[r²SCAN] alpha-Al2O3 (R-3c), Sb on Al's site, in its lowest form at each charge (remark: not checked against measurements): relaxation volume ΔV_rel of the -1 charge state, Fermi energy at the valence band edge = 18.4 Å^3, defect relaxation volume in charge state -1 at E_F = E_CBM = 10.5 Å^3